DFT results

TlBi2NpO8 (C2/m)
functional: r2SCAN shifted to the HSE06 gap
refractive index at long wavelengths: 2.47
electronic permittivity: 6.09
refractive index at 589 nm: 3.22
birefringence at long wavelengths: 0.321
birefringence at 589 nm: 1.126
onset of direct absorption at 1 per μm: 2.12 eV

RbK2SeF (P4/mmm)
functional: r2SCAN+rVV10
distance to the next valence band: 0.00 eV

AgGa3Al3 (P-1)
functional: r2SCAN meta-GGA
mean Bader basin volume (Ag): 20.3 Å³
mean Bader basin volume (Ga): 18.3 Å³
mean Bader basin volume (Al): 14.0 Å³

Ba3BiZr2O9 (P-3m1)
functional: r2SCAN meta-GGA
volume: 15.5 Å³/atom

Y4BiN3 (P6_3/mmc)
functional: r2SCAN meta-GGA
mean Bader basin volume (Y): 14.4 Å³
mean Bader basin volume (Bi): 34.8 Å³
mean Bader basin volume (N): 16.8 Å³

ScHfCoCu (F-43m)
functional: r2SCAN meta-GGA
states at Fermi level with spin-orbit coupling: 0.52 per eV per atom
cohesive energy with spin-orbit coupling: 4.89 eV/atom

Ca2RhAuN (P4/mmm)
functional: r2SCAN meta-GGA
field gradient Vzz (N): -3.32 ×10²¹ V/m²
field gradient's asymmetry (N): 0.00
quadrupole coupling size (N): 1.64 MHz
highest NQR line (N): 1.23 MHz

Y5BiSb4 (R-3m)
functional: r2SCAN+rVV10
interband ε2 (0.5 eV): 3.3
interband ε2 (0.75 eV): 0.91
interband ε2 (1 eV): 8.6
interband ε2 (1.25 eV): 14
interband ε2 (1.5 eV): 14
interband ε2 (2 eV): 12

Ti4Pt2Ga5 (P2/m)
functional: r2SCAN meta-GGA
resistivity times mean free path along worst axis: 44.7 ×10⁻¹⁶ Ω m²

Mg4Ag3In2 (C2/m)
functional: r2SCAN meta-GGA
nearest neighbours (Ag–Ag): 2.84 Å
nearest neighbours (Mg–Ag): 2.93 Å
nearest neighbours (Ag–In): 2.97 Å

LaRh2SnSb (P4/nmm)
functional: r2SCAN meta-GGA
resistivity times mean free path along worst axis: 48.8 ×10⁻¹⁶ Ω m²

BaCo2N2 (I4/mcm)
functional: r2SCAN meta-GGA
volume: 16.4 Å³/atom

MgMnGa (P2_1/m)
functional: r2SCAN meta-GGA
net magnetic moment: 0.00 μB/atom

Sc4Ni2Pd (R-3m)
functional: r2SCAN meta-GGA
plasma frequency: 3.74 eV
rms Fermi velocity: 3.63 ×10⁵ m/s
resistivity times mean free path: 13.5 ×10⁻¹⁶ Ω m²
lowest plasma frequency: 3.74 eV
highest plasma frequency: 3.75 eV
resistivity times mean free path along best axis: 13.5 ×10⁻¹⁶ Ω m²

C6H6CoN8O4 (C2/c)
functional: r2SCAN+rVV10
mean electron effective mass: 20.00 m_e

Li2ScPaS4 (P2/m)
functional: r2SCAN meta-GGA
nearest neighbours (Li–S): 2.62 Å
nearest neighbours (Sc–S): 2.63 Å
nearest neighbours (Pa–S): 2.72 Å